Lu2Cr15Al2 [R-3m]; GGA-PBE; mean atomic volume: 13.6 Å³ per atom
monoclinic K3BaCu7S6 [C2/m, no. 12]; HSE; theoretical minimum direct band gap: 1.16 eV
orthorhombic Cu3TiO4 [Pnnm, no. 58]; r²SCAN; magnetization M: 0.00 μB/atom
monoclinic CaBe3F8 [C2, no. 5]; HSE; theoretical minimum direct band gap: 9.63 eV; density ρ: 2.05 g/cc; energy relative to competing phases: 58 meV atom⁻¹
Sc3O3(AsO4) [R3m]; r²SCAN; shear modulus: 32 GPa; Young's modulus E: 87 GPa
ReNiIr [Ama2]; r²SCAN; theoretical band-gap energy: 0.00 eV
cubic NaAg2RhF6 [Fm-3m, no. 225]; HSE; theoretical band-gap energy: 2.75 eV
orthorhombic Na3TaSe2S2 [Fmm2, no. 42]; r²SCAN+rVV10; first-step O2 uptake by mass: 5.1 %
rhombohedral Sr2NiUO6 [R-3, no. 148]; r²SCAN+U; magnetization M: 0.00 μB/atom
monoclinic Tl2SbCl5 [C2, no. 5]; HSEsol; magnetization M: 0.00 μB/atom
tetragonal Sc2ZrGe2 [P4/mbm, no. 127]; r²SCAN; density ρ: 5.44 g/cc; energy relative to competing phases: 117 meV atom⁻¹; cohesive energy per atom: 5.10 eV/atom; D(EF): 0.67 per eV per atom
AgZrF6 [P-1]; r²SCAN; theoretical minimum direct band gap: 1.04 eV